DFT results

At the PET-OMAD-S (machine-learned potential) level, a 2D sheet of SnSSe (+2% in-plane biaxial strain) (remark: without LO-TO splitting) shows a maximum zone-center phonon frequency (no LO-TO splitting) of 309 cm-1.